Computed values

Task: estimate the rev-vdW-DF2//r²SCAN+rVV10 result for the etch step (*Ge)GeCl3 + Br(g) → *Ge• + GeBrCl3(g) (Br• breaking the last Ge-Ge back bond; once the site has reacted with 2 Cl2) on Ge(100)-(2×1):Cl with one Cl on each dimer atom (surface unit cell of 1.28 nm²) (remark: r2SCAN+rVV10 missed its lab check on barriers; includes the strain of a crowded layer; semilocal DFT tends to lower or remove radicals' barriers).
Answer: barrier height measured from the adsorbed state 0.30 eV and backward barrier from the adsorbed product state 2.92 eV

Q: What does DFT (r2SCAN) give for Pb diffusion along the Σ11 (113)[1-10] symmetric tilt grain boundary in fcc Rh (remark: this method missed its lab check)?
A: The Em of the substitutional Pb–Rh vacancy pair along [1-10] is 1.75 eV and the Em of the substitutional Pb–Rh vacancy pair along [33-2] is 2.42 eV.

Task: estimate the hybrid DFT (HSE06) result for Li_Dy in cubic Dy2O3 (Wyckoff 8a site, 6-fold coordinated by O, mean neighbour distance 2.28 Å) (remark: this charge state isn't settled).
Answer: minimum Li–O interatomic distance in charge state +2 1.94 Å, off-center displacement of Li (charge state +2) 0.77 Å, minimum Li–O interatomic distance in charge state 0 2.00 Å, off-center displacement of Li (charge state 0) 0.38 Å, minimum Li–O interatomic distance in charge state -2 2.33 Å and off-center displacement of Li (charge state -2) 0.06 Å

Q: What does hybrid DFT (HSE06) give for Re_Si in alpha-quartz O2Si (charge 0, spin 1/2, about C2 symmetry, nucleus: Re with 4 O at 1.86 to 1.89 Å, part of the defect and with the most spin) (remark: transition-metal guests' couplings missed their lab check; the orbital term is left out, and may be large)?
A: The anisotropic ¹⁸⁷Re hyperfine constant b (A∥ = a + 2b) is -226 MHz.

Task: estimate the PBEsol on HSE06 geometries result for Pd_Al in aluminum nitride (AlN) (charge 0, spin 3/2, about C3v symmetry, nucleus: Al with 4 N at 1.88 to 1.89 Å, 3.11 Å from the atom with the most spin, mean of 3 alike).
Answer: quadrupole coupling constant CQ(²⁷Al) 2.20 MHz and integrated spin magnetization in the atom's Voronoi volume 0.009 electrons

Task: estimate the hybrid DFT (HSE06) result for a nearest-neighbor Be_Ga–Zr_Ga pair in monoclinic Ga2O3 (lowest-energy structure taken separately for each charge) (remark: not checked against measurements).
Answer: relaxation volume of the defect with charge 0 -0.8 Å^3, biaxial strain coefficient of the formation energy, (001) plane, tensile strain positive, charge state q = 0 -1 meV/% and strain derivative of the defect formation energy under uniaxial tension along [100], charge state 0 -6 meV/%

Q: What does PBEsol + non-self-consistent spin-orbit coupling on rescaled r²SCAN geometries give for a freestanding 0.8-nm-diameter nanowire oriented along the [100] direction of tungsten nitride (W2N) (I4_1/amd) (wire stoichiometry W12N6, 18 atoms in the 1D unit cell) (remark: partly reconstructed from the ideal cut)?
A: The N(EF) is 0.639 states/(eV atom).

Q: What does DFT (r2SCAN) give for O diffusion along the Σ13 (431)[-111] symmetric tilt grain boundary in fcc Cu (remark: this method missed its lab check)?
A: The E_seg relative to the most stable bulk Cu site (negative = bound) is -1.21 eV.

Q: What does DFT (r2SCAN) give for an O vacancy holding one H (charge 0; as H on metal; the missing O was bonded to 1 In and 2 Ga; nearest metals Ga at 1.7 Å, In at 2.2 Å, Ga at 2.4 Å, Ga at 3.4 Å and Ga at 3.8 Å) in amorphous InGaZnO_x (In/Ga/Zn molar ratio 2/3/1) (remark: not checked against measurements; a learned potential made the glass; this form is never the stable one in HSE06)?
A: The rms width of the whole ESR spectrum from In, Ga and H hyperfine coupling is 108.7 mT, the root-mean-square width of the entire electron spin resonance spectrum arising from indium, gallium and hydrogen hyperfine interactions (neglecting the nucleus that broadens it most) is 69.3 mT and the normalized participation ratio of the spin density (~170-atom cell) is 0.043.

Task: estimate the HSE06 + one-dimensional multiphonon theory result for a nearest-neighbor Ge_Ga–Li_Ga pair in gallium nitride (GaN) (total spin moment of 2 μB in the +1 charge state and 1 μB in the 0 charge state) (remark: the carrier changes its orbital on the way; from an extrapolated curve; such values missed their lab check badly, and real capture can be far faster).
Answer: σp (direct multiphonon, 300 K, q = 0) 3.6e-16 cm², σp (direct multiphonon, 150 K, q = 0) 3.4e-16 cm², σp (direct multiphonon, 450 K, q = 0) 4e-16 cm², hole capture coefficient Cp at 300 K by direct multiphonon capture, initial charge state 0 3.7e-09 cm³/s and local Arrhenius activation energy of the cross-section for capturing a hole at charge 0, near 300 K 0.01 eV

Q: What does hybrid DFT (HSE06) give for a Ga dangling bond (backed by three N) with added S near the interface of Si3N4 on the polar faces of GaN (0.6 Å into the GaN from interface 1, the Ga face, (0001), of GaN against Si3N4) (remark: one site in one model; the glass itself may hold the carrier; a lower structure may be missing; the passivant also bonds to other atoms; its rebonding leaves an atom further out short of a bond; this method missed its lab check)?
A: The (+3/+2) charge transition level above the VBM of GaN is 0.33 eV and the (+2/+1) charge transition level above the VBM of GaN is 0.71 eV.

Task: estimate the r²SCAN on HSE06 geometries result for a nearest-neighbor Sc_Hf–Y_Hf pair in baddeleyite-type HfO2 (charge -1, spin 1/2, about C1 symmetry, nucleus: Y with 7 O at 2.18 to 2.37 Å, part of the defect, 3.63 Å from the atom with the most spin) (remark: this charge is never the stable one; the isotropic part lacks core polarization).
Answer: isotropic part of the ⁸⁹Y hyperfine tensor 0.87 MHz and A_dip(⁸⁹Y) (A∥ = A_iso + 2A_dip) 0.06 MHz

Q: What does RPBE give for magnesium aluminum oxide (MgAl2O4) (Fd-3m) (spinel structure, uniaxial tension along [100], other stresses relaxed)?
A: The tensile Cauchy stress σ at a strain of 15% is 18.0 GPa.

Q: What does r²SCAN+rVV10 give for the band of the C-O stretch of CO bonded to Ru (mixed with the C-O stretch of CO bonded to W; one mode per cell) at the reacting site after the step W(CO)6 → W(CO)5* + CO* on clean Ru(0001) (1.0 nm² supercell) (remark: such values missed their lab check in r2SCAN+rVV10; the product may have lower forms)?
A: The harmonic vibrational wavenumber ν̃ is 2013 cm-1.

Task: estimate the r²SCAN+rVV10 result for the etch step *NbBr2 + *Br → NbBr3(g) (the Nb is an adatom, and takes Br from the terrace) on Nb(110) with 0.8 Br per nm² on its terrace (1.23 nm² cell) (remark: not checked against measurements; a higher saddle may lie on the way; the open-shell product is less sure).
Answer: effective activation energy Ea,eff (largest uphill climb from any state to a later one, desorption included) 6.51 eV

Q: What does RPBE//rev-vdW-DF2 give for CH3O adsorbed on C6H6-precovered Mo(110) with 1.7 C6H6 per nm² (1.75 nm² surface supercell) (remark: the same calculation in rev-vdW-DF2 missed its lab check on clean surfaces; the clean surface's cell may differ in width)?
A: The ΔΔE_ads vs. clean surface (positive = weaker binding) is 0.29 eV.

Q: What does PBEsol with a finer k-mesh on r²SCAN+rVV10 geometries give for a shorted capacitor of polar (Pca21) Hf0.5Zr0.5O2 (001) between Mo(110) electrodes (8 cation planes thick, ordered alloy, bcc Mo strained to fit the film, abrupt single-domain model, polarization counted from cubic fluorite, with Ta in place of all the outermost cations and 1/2 O added for each outermost cation at its top interface, at the bottom electrode) (remark: the same calculation in r2SCAN+rVV10 missed its lab check; includes any change in the interface's bonding)?
A: The change in electron barrier height on polarisation reversal (pointing away from the electrode minus towards it) is 0.10 eV.

Task: estimate the DFT (r2SCAN) result for Fe_Y in C-type O3Y2 (at the Y site with 6 O neighbors (average distance 2.28 Å), spin moment 4 μB in the +1 charge state and 5 μB in the 0 charge state) (remark: from an extrapolated curve; such barriers missed their lab check, and real ones can be far lower).
Answer: Marcus activation energy for electron capture by the defect in charge state +1 1.53 eV

Task: estimate the DFT (r2SCAN) result for an O atom (bonded to 3 In and 1 Ga; 2.56 Å from the defect) at an O vacancy (charge 0; the missing O was bonded to 2 In and 1 Ga; nearest metals Ga at 1.7 Å, In at 1.9 Å, In at 2.4 Å, In at 3.0 Å and Ga at 3.1 Å) in amorphous In-Ga mixed oxide with a molar In-to-Ga ratio of 2:1 (remark: such values missed their lab check; a learned potential made the glass).
Answer: ¹⁷O NMR quadrupolar coupling parameter C_Q 1.72 MHz and EFG tensor asymmetry 0.21

Task: estimate the DFT (r2SCAN) result for a Ga atom (bonded to 5 O; to 4 O without the defect; 2.83 Å from the defect) at interstitial H (charge +1; as a hydroxyl; nearest metals Ga at 2.5 Å, Ga at 2.6 Å, In at 2.8 Å, Ga at 2.8 Å and Ga at 2.8 Å) in amorphous In-Ga mixed oxide with a molar In-to-Ga ratio of 1:5 (remark: such values missed their lab check; a learned potential made the glass; includes a lasting rearrangement of the glass).
Answer: C_Q(⁷¹Ga) -13.8 MHz and EFG tensor asymmetry 0.29

Task: estimate the RPBE//rev-vdW-DF2 result for the reaction Hf(MeCp)2N* + H* → Hf(MeCp)N* + MeCpH* on Hf/N-terminated HfN(100) (MeCpH: 1-methylcyclopentadiene) (remark: this method puts whole depositions too far uphill; an adsorbate's ring lies on the surface, and has nearly left its metal).
Answer: ΔrE for separately adsorbed species 0.54 eV

Q: What does HSE06 on r²SCAN geometries give for a Zn atom (bonded to 4 O; 3.55 Å from the defect) at interstitial H (charge -1; as a hydroxyl; nearest metals Zn at 2.4 Å, Ga at 2.6 Å, Zn at 2.6 Å, Ga at 2.6 Å and Zn at 3.0 Å) in amorphous Ga-Zn oxide (Ga:Zn = 1:2) (remark: such values missed their lab check; a learned potential made the glass; metals trap two of the electrons, and in HSE06 such forms are almost never as stable as charge +1; the sign means little, as η is near 1)?
A: The ⁶⁷Zn C_Q is -22.9 MHz.

Q: What does RPBE on rescaled r²SCAN geometries give for P_i in niobium silicide (NbSi2) (P6_222) (p(PH3) = p(H2) = 1 bar, assuming no compound formation) (remark: not checked against measurements)?
A: The log10 of the equilibrium concentration of dissolved P in atoms per host atom at 100 °C is -42.1, the log10 of the equilibrium concentration of dissolved P in atoms per host atom at 400 °C is -23.3 and the log10 of the equilibrium concentration of dissolved P in atoms per host atom at 800 °C is -14.4.

Q: What does HSE06 on r²SCAN geometries give for an O atom (bonded to 3 In at 2.07 to 2.11 Å) (the higher in coupling of 2 such) in glassy In2O3 (sample 7, generated by quenching, no defect introduced) (remark: such values missed their lab check; a learned potential made the glass)?
A: The ¹⁷O NMR quadrupolar coupling parameter C_Q is 5.11 MHz.